* monoclinic ZrO2 (space group P21/c), silicon incorporated on the zirconium sublattice, charge +1, spin 1/2, about C1 symmetry, nucleus: O with 3 Zr at 2.07 to 2.18 Å and 1 O at 2.38 Å, 2.38 Å from the atom with the most spin: r2SCAN on HSE06 geometries (remark: in a test radical the isotropic part was over 25% off the all-electron value) ¹⁷O isotropic hyperfine coupling constant -41.3 MHz, uniaxial hyperfine constant b of the oxygen-17 nucleus (A∥ = a + 2b) -30.0 MHz
* amorphous InZnO_x (In/Zn = 1/1), O atom (bonded to 3 In and 1 Zn; 3.15 Å from the defect) at an O vacancy (charge 0; the missing O was bonded to 3 In and 1 Zn; nearest metals Zn at 1.8 Å, In at 2.0 Å, In at 2.5 Å, In at 2.7 Å and Zn at 2.8 Å): LAK on r2SCAN geometries (remark: such values missed their lab check; a learned potential made the glass) C_Q (e²qQ/h) of ¹⁷O -2.54 MHz
* amorphous InGaZnO4, Zn atom (with a share of the trapped electrons; neighbours O at 2.05, 2.07 and 2.09 Å; nearest metal Ga at 2.49 Å; 3.54 Å from the defect) at an O vacancy (charge 0; the missing O was bonded to 2 Ga and 1 Zn; nearest metals Ga at 2.3 Å, Zn at 2.7 Å, Ga at 3.1 Å, Ga at 3.2 Å and Zn at 3.5 Å): HSE06 ΔSCF on r2SCAN geometries (remark: not checked against measurements; a learned potential made the glass; includes a lasting rearrangement of the glass) Zn 2p core-level binding energy shift relative to the Zn average in the defect-free film 0.05 eV
* Mo(110), with half a layer of O in threefold hollows (2×1), surface O atom (bonded to 3 Mo, and to Si of the adsorbate; 0.3 Å above the adsorbate-free surface's top heavy atom; one of 2 alike) beside reacted Si2Cl6 (split into Cl4Si2 (on O) and 2 × Cl (on Mo)), coverage 0.89 per nm²: r2SCAN on r2SCAN+rVV10 geometries (remark: other products may be lower) O Bader charge (ground state) -1.45 e, O Bader charge (core-hole state, incl. hole charge) -0.92 e, initial-state ΔBE(O 1s) range across like atoms (max − min) 0.15 eV
* reaction 2 Co(iPr-dad)2(g) + 9 Al(N(CH3)2)3(g) → Co2Al9(s) + 14 CH3CHCH2(g) + 35 HCN(g) + 71/2 H2(g) + 9 CH4(g), iPr-dad: 1,4-diisopropyl-1,4-diazabutadiene: rev-vdW-DF2 (remark: this method missed its lab check, putting depositions too far uphill) reaction energy from total electronic energies 71.53 eV, free energy change of the reaction at 200 °C, 1 bar of each gas 1.66 eV, free energy change of the reaction at 300 °C, 1 bar of each gas -10.46 eV, free energy change of the reaction at 400 °C, 1 bar of each gas -22.60 eV
* dried amorphous SiO2 surface with strained, exposed Si and a free OH density of 1.4 nm⁻², C atom (bonded to H, 2 C and Ru; one of 5 alike) of intact adsorbed (2,4-dimethylpentadienyl)(ethylcyclopentadienyl)ruthenium, adsorption density 0.69 nm⁻²: PBEsol ΔSCF on r2SCAN+rVV10 geometries (remark: its lab check passed, but had no case like this; one small patch, and a learned potential made the glass; the surface is metastable, as it has a lower form) BE(C 1s) relative to E_vac of the surface prior to adsorption (single-line experimental calibration) 291.85 eV
* amorphous SiCN:H dielectric whose H atomic fraction is 21% (represented by Si46N32C26H28), one Ar atom, one cell's bottleneck, 11 Si/5 C/6 N ring, center 1.69 Å from nearest pristine-glass atom, min. contact 2.24 Å (Ar–H): rev-vdW-DF2 on r2SCAN+rVV10 geometries (remark: not checked against measurements; the glass is a bond-switching model) permeation activation energy EP (maximum along the most favorable pathway through the glass, measured from the free gas) 0.90 eV, energy barrier for diffusion along the easiest path through the glass (highest point minus lowest-energy site) 1.03 eV
* breakup of surface-bound CH2CH into an adsorbed CH2C fragment and one hydrogen adatom on the scandium/silicon-terminated (010) face of ScSi (c the shortest axis, b the longest): RPBE//rev-vdW-DF2 activation energy (Ea) relative to the adsorbed reactant state 1.16 eV
* an isolated pair of neutral Mo and Pd atoms, lowest electronic state found, spin-unrestricted: scalar-relativistic Hartree-Fock (remark: unlike r2SCAN's) net number of unpaired electrons at 1.2 Å 6, net number of unpaired electrons at 2.2 Å 6
* [Ce(C2H3O2)2(H2O)6]+ (solvent: water), capped square antiprismatic, doublet, ligand bound by 3 carboxyl O; ligand, in any protonation state: acetate: B3LYP-D4/C-PCM with no outer waters length of the shortest bond between Ce and a carboxyl O of the ligand 2.524 angstrom, largest distance from Ce to a coordinated carboxyl O atom 2.586 angstrom, d_min(Ce–OH2) 2.601 angstrom, max. cerium–water bond length r(Ce–Ow) 2.640 angstrom
* reaction Ni(Me-amd)* → Ni* + Me-amd* on Al/Ni-terminated NiAl(110) precovered with 4.3 CN per nm², 0.94 nm² cell, Me-amd: N,N'-dimethylacetamidinate: rev-vdW-DF2 (remark: this method missed its lab check on clean surfaces' barriers; the layer rearranges into a higher form than its reference, and a lower one may exist; the saddle has no imaginary mode on a rigid slab; the search may have missed a lower arrangement of the layer) reverse reaction barrier with respect to separately adsorbed products 0.64 eV
* MAX-phase Ti2GaC, r²SCAN geometry: LAK a-axis ρ₀λ figure of merit in the constant-mean-free-path approximation 12.5 ×10⁻¹⁶ Ω m², ρλ along the c axis at constant λ 49.7 ×10⁻¹⁶ Ω m², ρ×λ figure of merit (constant mean free path, from the isotropic average of the conductivity tensor) 16.6 ×10⁻¹⁶ Ω m²
* amorphous Ta2O5 with 4.7 OH/nm², reaction OH* + Hacac → acac* + H2O (Hacac = acetylacetone (enol)), supercell area of 1.27 nm²: r2SCAN+rVV10 (remark: one patch of a glass that a learned potential made; the slab has a lower form) newly formed Ta-O bond length in the product 2.10 angstrom
* Os (space group P63/mmc), free-standing 1.51 nm thick (0001) film, 7 atomic layers, 300 K, current along [11-20]: r²SCAN (remark: not checked against measurements) ballistic conductance per width G/W at -0.2 eV relative to the Fermi level 25.1 G₀/nm, ballistic conductance per width G/W at -0.1 eV relative to the Fermi level 25.3 G₀/nm, ballistic conductance per width G/W at +0.1 eV relative to the Fermi level 27.2 G₀/nm, ballistic conductance per width G/W at +0.2 eV relative to the Fermi level 27.1 G₀/nm
* TiN (titanium nitride) (space group Fm-3m), Pt replacing Ti at the metal-centered coherent twin boundary (cations on the twin plane), (111),: RPBE on r2SCAN geometries (remark: not checked against measurements; the reference site may not be converged; a lower structure may be missing) segregation energy at the site closest to the fault plane (negative = bound) -0.848 eV
* gas-phase dissociation Nb(NtBu)H⁻ → NbH + NtBu⁻: ωB97M-V//ωB97X-D3(BJ) (remark: not checked against measurements; unsure, as CCSD(T) disagrees; a ground state's spin is unsure) dissociation energy D_0 5.80 eV
* Hf-doped BaTiO3 perovskite (3 Hf replacing Ti per 8 f.u.), one quasi-random cell, stress-free, space group Cm, pseudocubic axes a ≤ b ≤ c, single domain at 0 K and fixed strain: r2SCAN+rVV10 with PBEsol's Born charges and ε∞ (remark: this method missed its lab check; the cell is polar, so this may be a frozen ferroelectric's response) large-signal permittivity along a over ±1 MV/cm 43.7, P(1 MV/cm) − P(0) along a in the stiffer sense 3.68 μC/cm², energy storage density (ESD) at 1 MV/cm in the stiffer of the ±a directions 1.82 J/cm³, field-induced polarization along a at 1 MV/cm (softer sense) 3.88 μC/cm², energy-storage density W at E = 1 MV/cm (E ∥ a, softer sense) 1.96 J/cm³
* OH adsorbed on Si-terminated IrSi(011) (axes b < a < c): r2SCAN+rVV10//rev-vdW-DF2 (remark: the same calculation in rev-vdW-DF2 missed its lab check) energy of formation from H2O(g) and H2(g) -1.43 eV
* H-terminated Si(111) (one H per surface Si atom), etch step (*Si)3Si• + F2(g) → (*Si)3SiF + F(g) (the dangling bond taking F from F2), in-plane cell area of 1.15 nm²: rev-vdW-DF2//r2SCAN+rVV10 (remark: not checked against measurements; other bonds change too) ΔE (separated reactants → separated products) -3.67 eV, ΔE (separated reactants → adsorbed products) -7.11 eV, energy required to desorb the volatile reaction product 3.44 eV
* YF3 surface with (010) orientation, reaction Y* + 3 F* + 3 Hhfac(g) → Y vacancy + Y(hfac)3(g) + 3 HF(g) at a top Y atom (originally bonded to 8 F), cell area 1.66 nm²: ωB97M-V//r2SCAN+rVV10 (remark: r2SCAN+rVV10 missed its lab check on which materials etch) energy change of the overall reaction per etched atom 4.65 eV
* Br–Kr pair (neutral atoms, isolated), lowest-energy spin-unrestricted solution found: scalar-relativistic r2SCAN expectation value of S² at a separation of 2.2 Å 0.75, expectation value of S² at a separation of 2.4 Å 0.75, expectation value of S² at a separation of 2.6 Å 0.75, expectation value of S² at a separation of 2.8 Å 0.75, expectation value of S² at a separation of 3 Å 0.75
* Si–O bond breaking mediated by two HF in the SiO2 model compound Si(OH)F2-OSiH3 in water, explicit solvation by 3 extra waters, 1 molar etchant in preassociated form, associative channel: ωB97M-V/SMD//B3LYP-D4 (remark: this method missed its lab check; a structure keeps a stray imaginary mode) electronic energy ΔE of the third reaction intermediate (adduct) measured from the separated reactants -50.7 kJ mol⁻¹
* amorphous GaZnO_x (Ga/Zn = 2/1), Ga atom (with a share of the trapped electrons; neighbours O at 1.90, 1.95 and 1.95 Å; nearest metal Ga at 2.50 Å; 1.09 Å from the defect) at an O vacancy holding one H (charge -1; as H on metal; the missing O was bonded to 2 Ga and 2 Zn; nearest metals Ga at 1.1 Å, Ga at 1.7 Å, Zn at 2.5 Å, Ga at 3.2 Å and Zn at 3.4 Å): r²SCAN (remark: not checked against measurements; a learned potential made the glass; metals trap two of the electrons, and in HSE06 such forms are almost never as stable as charge +1; includes a lasting rearrangement of the glass; without the cell's charged background, about 0.2 eV higher per unit of positive charge; with the core hole its sign may differ) initial-state gallium 1s core-electron binding energy minus its mean value in the film without defects 0.11 eV, initial-state Ga 1s core-level binding energy shift relative to the same atom in the defect-free structure 0.42 eV
* Al0.75Sc0.25N:Ga (8.33 cat%), layered hexagonal structure with the layers fixed flat, wz (0001) in-plane lattice, ε∥ = +2%, 1 SQS, Al32Sc12Ga4N48: HSE06 on r2SCAN+rVV10 geometries (remark: this method missed its lab check) calculated energy band gap (counting any defect levels) 2.95 eV